Computed values

compound  space group  system  theory  remark  result
baddeleyite (zirconium dioxide)  -  Mn on the Zr site, charge -2, spin 5/2, about C1 symmetry, nucleus: O with 3 Zr at 2.10 to 2.21 Å and 1 Mn at 2.33 Å, 2.33 Å from the atom with the most spin  DD-PBE0 on HSE06 geometries  -  isotropic ¹⁷O hyperfine coupling a -5.66 MHz; axial ¹⁷O hyperfine coupling b (A∥ = a + 2b) -1.12 MHz; quadrupole coupling eQVzz/h of ¹⁷O 0.50 MHz; net spin on the atom (in its Voronoi cell) 0.038 electrons
gaseous GaCp3  -  name: tris(cyclopentadienyl)gallium  ωB97M-V//ωB97X-D3(BJ)  not checked against measurements  vertical ionization energy 8.12 eV; adiabatic ionization energy (the cation is rearranged) 7.52 eV; adiabatic electron affinity 0.79 eV; anion vertical detachment energy 1.88 eV
theta-aluminum oxide  -  Hf on the Al site adjacent to Mg on the Al site, charge +1, spin 1/2, on the Al site with 6 O at a mean 1.93 Å and the Al site with 6 O at a mean 1.93 Å, about C1 symmetry, nucleus: O with 3 Al at 1.76 to 1.89 Å, 2.93 Å from the atom with the most spin  DD-PBE0 on HSE06 geometries  HSE06, which gave the structure, may spread the hole too far  isotropic ¹⁷O hyperfine coupling a -5.81 MHz; axial ¹⁷O hyperfine coupling b (A∥ = a + 2b) -5.02 MHz; quadrupole coupling eQVzz/h of ¹⁷O 2.61 MHz; net spin on the atom (in its Voronoi cell) 0.026 electrons
CuAu-I ordered InGaAs2  P-4m2  Be on Ga's site next to a vacancy of As, an ordered alloy, in its lowest form at each charge  r2SCAN  not checked against measurements  lowest principal value of the elastic dipole (positive if it expands the crystal) (charge 0) -17.1 eV; middle principal value of the elastic dipole (positive if it expands the crystal) (charge 0) -7.3 eV; highest principal value of the elastic dipole (positive if it expands the crystal) (charge 0) -1.9 eV
amorphous oxide with a metal composition of In:Ga:Zn = 2:1:3  -  In atom (bonded to 6 O; 3.98 Å from the defect) at an O vacancy holding one H (charge +1; as H on metal; the missing O was bonded to 1 In, 1 Ga and 2 Zn; nearest metals Zn at 1.8 Å, Zn at 1.9 Å, In at 2.2 Å, Ga at 2.3 Å and Zn at 3.4 Å)  LAK on r2SCAN geometries  such values missed their lab check, which had only other elements; a learned potential made the glass  quadrupole coupling C_Q of ¹¹⁵In 215 MHz
Hf$_{0.75}$Zr$_{0.25}$O$_2$ (polar orthorhombic Pca2₁) doped with Sc on 12.5% of the cation sublattice and charge-balanced by vacancies on 3.12% of O sites  -  no applied stress, one quasirandom Hf$_{21}$Zr$_7$Sc$_4$O$_{62}$ supercell, lowest-energy route found for polarity inversion of 32 f.u., path unconstrained  r2SCAN+rVV10  -  volume per cation site (at the transition state) 33.11 Å³; calculated band gap (at the transition state) 4.35 eV
TiSi$_2$(C54)(001), rearranged from the bare surface, at 3.8 adsorbed Br per nm²  -  lateral cell area of 1.57 nm²  RPBE//r2SCAN+rVV10  a rebuilt layer, which a real surface needn't reach  work function 4.97 eV; change in work function from the unmodified surface 0.67 eV
amorphous In-Ga-Zn oxide (In:Ga:Zn = 1:1:2)  -  O atom (bonded to 2 Ga and 1 Zn; 2.74 Å from the defect) at interstitial H (charge +1; as a hydroxyl; nearest metals Zn at 2.4 Å, Zn at 2.6 Å, Ga at 2.6 Å, In at 2.8 Å and Ga at 2.8 Å)  HSE06 on r2SCAN geometries  such values missed their lab check; a learned potential made the glass  quadrupole coupling C_Q of ¹⁷O 5.73 MHz
amorphous In-Zn oxide (In:Zn = 5:1)  -  O atom (bonded to 3 In and 1 Zn; 3.31 Å from the defect) at an O vacancy with one H 2.1 Å away (charge -1; as H on metal; the missing O was bonded to 3 In; the metals nearest to the vacant site are In at 1.7 Å, In at 1.8 Å, In at 2.2 Å, In at 3.6 Å and In at 3.9 Å)  r2SCAN  such values missed their lab check; a learned potential made the glass; the structure isn't a minimum in HSE06; metals trap two of the electrons, and in HSE06 such forms are almost never as stable as charge +1  quadrupole coupling C_Q of ¹⁷O -2.41 MHz; field-gradient asymmetry η 0.85
a rearranged form of bare β-Si3N4(0001), after adsorbing 4.7 HF per nm²  -  1.50 nm² cell  r2SCAN+rVV10  a rebuilt layer, which a real surface needn't reach  mean Bader charge (added F bonded to 1 Si) -0.88 e; mean F-Si bond length (added F bonded to 1 Si) 1.589 Å
cubic yttria  #206  N on the O site adjacent to Si on the Y site, 0 charge state, on the yttrium site with 6 oxygen neighbors between 2.25 and 2.33 Å  r2SCAN  such values missed their lab check, which had only other elements  initial-state Y 3d binding-energy shift from the perfect crystal (one atom 3.0 Å from the defect's centre, the lower in value of 2 sorts there) -0.23 eV; initial-state Y 3d binding-energy shift from the perfect crystal (one atom 3.0 Å from the defect's centre, the higher in value of 2 sorts there) -0.08 eV; initial-state Y 3d binding-energy shift from the perfect crystal (one atom 3.1 Å from the defect's centre) 0.14 eV; initial-state Y 3d binding-energy shift from the perfect crystal (one atom 3.6 Å from the defect's centre) -0.11 eV; initial-state Y 3d binding-energy shift from the perfect crystal (one atom 3.7 Å from the defect's centre) -0.09 eV; initial-state Y 3d binding-energy shift from the perfect crystal (one atom 4.9 Å from the defect's centre) 0.47 eV
gaseous AlClBr2  -  name: dibromochloroaluminium  binary-encounter-Bethe (BEB) theory on G0W0 levels//ωB97X-D3(BJ)  not checked against measurements  electron energy at the peak of the ionization cross section 62 eV